When the (100) SrLa₄Pt₄ surface [Pnma, no. 62] (slab: large) is calculated with RPBE, the DFT (RPBE) adsorption energy for H* is -0.65 eV, the adsorption energy of CO calculated with the RPBE functional is -1.681 eV and the RPBE adsorption energy of H relative to that of CO is 1.03 eV.
We ran r²SCAN on SrIrO₃ [Cmcm, no. 63] and found that its density ρ is 8.86 g/cm^3, its decomposition energy ΔEd (compound minus competing phases) is -13 meV/atom, its E_coh is 5.33 eV/atom and its total DOS at the Fermi energy is 0.27 per eV per atom.
When ordered Cd₀.₈Zn₀.₂Te [I4̄m2, no. 119] is calculated with r2SCAN+rVV10, the density ρ is 5.76 g/cm^3, the decomposition energy ΔEd (compound minus competing phases) is 8 meV/atom and the E_coh is 2.46 eV/atom.
When the (0001) Sc₃Cu₂Ga surface [P3̄m1, no. 164] is calculated with r²SCAN (remark: on (0001), with the saddle 0.60 eV below the gas), the ΔE‡_diss from H₂O(g) (r²SCAN) is 0.00 eV.
We ran HSE on ordered MgSe₀.₅S₀.₅ [R3̄m, no. 166] and found that its calculated band gap is 2.89 eV.
We ran r2SCAN+rVV10 on the (001) face of Zn₂O(SO₄) [C2/m, no. 12] and found that its γ_surf is 0.58 J/m^2.
When the (112) TaW₃B₄ surface [Pmm2, no. 25] is calculated with r²SCAN, the γ_surf is 2.95 J/m^2.
We ran r²SCAN on Ru₄Ir₅ [I4/mmm, no. 139] and found that its atomic volume is 13.9 Å³/atom.
When a dilute Ta solute in V2Mo2C3 [C2/m] is calculated with r²SCAN, the dilute heat of solution of Ta is -1.01 eV, the dissolution energy of tantalum at saturation is 0.14 eV and the lattice volume change per dissolved tantalum atom is 1.3 Å3.
We ran r²SCAN on NbSiAs [P4/nmm, no. 129] and found that its bulk elastic modulus is 159 GPa.
We ran r2SCAN+rVV10 on Ta₄Co₃ [P6/mmm, no. 191] and found that its largest local moment is 1.17 μ_B, its saturation magnetic polarisation Js is 0.00 T, its magnitude of the spin polarization at the Fermi level is 0.00 % and its energy of the lowest non-ferromagnetic order relative to the ferromagnetic state is -9 meV per magnetic atom.
When YNi₆Si₄ [P6̄m2, no. 187] is calculated with r²SCAN, the density ρ is 6.72 g/cm^3, the decomposition energy ΔEd (compound minus competing phases) is 4 meV/atom, the E_coh is 5.29 eV/atom and the total DOS at the Fermi energy is 0.50 per eV per atom.
When AuAsO4 [C2/c] is calculated with r²SCAN, the density ρ is 6.06 g/cm^3, the decomposition energy ΔEd (compound minus competing phases) is -45 meV/atom and the E_coh is 3.75 eV/atom.
We ran r2SCAN+rVV10 on the (130) Hg₂InBr surface [Cmcm, no. 63] and found that its γ_surf is 0.33 J/m^2.
When Na₈Tl₇Ni₈(BF₄)F₄₄ [P1, no. 1] is calculated with HSE, the calculated band gap is 3.39 eV.
We ran r²SCAN on the (102) MnNiAl₂ surface [P4/mmm, no. 123] and found that its DFT-r2SCAN adsorption energy of atomic fluorine is -1.585 eV.